Calculated properties

Within r2SCAN, trigonal HfZr3Sn2C2 in No. 156 is found to have a centre of gravity of the occupied Sn 5p states with respect to the Fermi energy of -3.10 eV, a 2p-projected electron count per C site in the occupied bands of 3.3 and a centre of gravity of the occupied C 2p states with respect to the Fermi energy of -3.60 eV.
cubic NaUF6 in No. 225 was studied in r2SCAN+U, where its gap to the next-higher conduction band in the same spin channel equals 0.00 eV, its energy separation to the opposite-spin conduction band minimum equals 0.05 eV, its valence band DOS mass equals 37 m_e, its hole effective density of states (Nv) at 300 K equals 5.7e+21 per cm³, its E(VB) − E(VB−1) in the spin channel of the valence-band maximum equals 2.39 eV and its energy separation between the spin-up and spin-down valence-band maxima equals 2.32 eV.
Within HSE06, perovskite CuSeO3 in Pnma is found to have a theoretical direct band gap of 3.54 eV.
orthorhombic Tl2MgBrCl3 in No. 71 was studied in r2SCAN+rVV10, where its mh* (∥ c) equals 0.35 m_e, its hole effective mass along [100] equals 1.2 m_e and its hole eff. mass (b direction) equals 1.8 m_e.
rhombohedral Co2ScSnO6 in No. 146 was studied in r2SCAN+U, where its C15 equals 0.1 GPa.
rhombohedral PaNpO4 in No. 166 was studied in r2SCAN+U, where its convex hull distance ΔE_hull equals 0.0 meV per atom and its D_calc equals 10.65 g/cm³.
Within r2SCAN, orthorhombic W3BC in No. 63 is found to have a formation energy per atom of -0.15 eV atom⁻¹.
monoclinic C13H18N4O3 in No. 15 was studied in r2SCAN+rVV10, where its 2p-projected electron count per N site in the occupied bands equals 3.6 and its N 2p-band center vs. VBM (occupied states) equals -4.22 eV.